DFT results

We ran HSE06 on Li7SbO6 in R3 and found that its calculated E_g is 5.67 eV.
We ran HSE06 on Sr2CaAs2 in Ibam and found that its calculated E_g is 1.67 eV.
We ran r²SCAN+U+rVV10 on Tl2FeSnCl6 in P-1 and found that its calculated E_g is 2.67 eV.
When C40 NbGe2 is calculated with r²SCAN, the calculated E_g is 0.00 eV. In experiments on it, the band gap is 0 eV (CrSi2 type, metallic, no gap).
We ran r²SCAN on CdRhNpO6 in P-31c and found that its calculated E_g is 0.13 eV.
When BaSiAs2O8 in C2/m is calculated with r²SCAN, the calculated E_g is 4.38 eV.
When Pd2SrO4 in I4_1/a is calculated with HSE06, the calculated E_g is 0.00 eV.
When BiCd(BF4)F6 in P21/c is calculated with HSE06, the calculated E_g is 4.68 eV.
We ran r²SCAN on Zr2Hf2C3O in R-3m and found that its calculated E_g is 0.00 eV.
We ran GW (G0W0@r²SCAN) on Al2Cs2Sb2O7 in P-3m1 and found that its calculated E_g is 5.99 eV.
We ran HSE06 on Ba2CoO6H6 in P2_1/c and found that its calculated E_g is 4.76 eV.
When Pd2PoO4 in I4_1/a is calculated with r²SCAN, the calculated E_g is 0.28 eV.
We ran HSE06 on KBrF6 in R-3m and found that its calculated E_g is 5.01 eV.
We ran r²SCAN on ScZr2Zn6 in P6/mmm and found that its calculated E_g is 0.00 eV.
When NbBa3P4 in Pnma is calculated with HSE06, the calculated E_g is 0.00 eV.
We ran r²SCAN+rVV10 on PbTe in P63/mmc and found that its calculated E_g is 0.38 eV. As measured, PbTe (rock salt, Fm-3m) has a band gap of 0.31 eV (300 K).